cadmium-doped InSe containing 20 mol% GaSe, with a dopant concentration of 10^17 cm⁻³, grown at 325 °C and anion share 1 by our DFT code (r2SCAN) (remark: an upper limit) -> log10 of the compensating charge per cm³ 12
CaNiF6 [R-3, No. 148] by DD-r2SCANH -> calculated band gap 7.02 eV
NaInGeO4 [Pnma, No. 62] by r2SCAN+rVV10 -> volume 12.6 Å³/atom
La2B12H [I4/mmm], no spin by DFT-r2SCAN -> density 4.63 g/cm³, cohesive energy 6.12 eV/atom, states at Fermi level 0.104 per eV per atom
LaHfN2 [R-3m, No. 166] by DFT-r2SCAN -> magnetic moment 0.00 μB/atom
Ca6AlSbO2 [P4/mmm, No. 123] by DFT-r2SCAN -> formation energy -1.69 eV/atom
LaTi6Rh3 [Cmcm, No. 63] by DFT-r2SCAN -> magnetic moment 0.00 μB/atom
double perovskite Ba2MgWO6 [Fm-3m, No. 225], ion: Cu, by: interstitial by the learned potential PET-MAD (on structures that it relaxed and DFT didn't) -> migration barrier for interstitial Cu, by a learned potential 0.48 eV, migration barrier for interstitial Cu in all three directions, by a learned potential 0.48 eV
carbon-doped GaAs with a dopant concentration of 10^20.7 cm⁻³, annealed at 550 °C after growth at 720 °C, an anion share of 0.75 and a hydrogen pressure of 10^−1 bar by VASP (PBEsol) -> log10 of the holes per cm³ 19.46, acceptor level 0.0202 eV, log10 of the compensating charge per cm³ 20.2, supersaturation 1.84 eV
Si: silicon with 3 O and 1 Si added, structure 7e62c0 by our DFT code (PBEsol) -> energy from the start -0.55 eV
Cs2CdS2 [Ibam] by r2SCAN+rVV10 -> calculated least direct gap 2.89 eV
LiSrPtSb [F-43m, No. 216] by DFT-r2SCAN -> formation energy -0.73 eV/atom